Al diffusion in bulk bcc Mo by RPBE (remark: the same calculation in r2SCAN missed its lab check) => migration barrier of the pair of substitutional Al and a vacancy on Mo sites 1.31 eV